Simulation summary

[r2SCAN] Pd7La in P63/mmc: shear modulus of elasticity = 38 GPa, Young's modulus of elasticity = 105 GPa
[r2SCAN] Pt5TiSi in I4/mmm: shear modulus of elasticity = 99 GPa, Young's modulus of elasticity = 262 GPa
[r²SCAN+rVV10] Y3Ge4Br in Pmmn: shear modulus of elasticity = 49 GPa, Young's modulus of elasticity = 118 GPa
[r2SCAN] Ga2Pt4Cr in Pnma: shear modulus of elasticity = 59 GPa, Young's modulus of elasticity = 162 GPa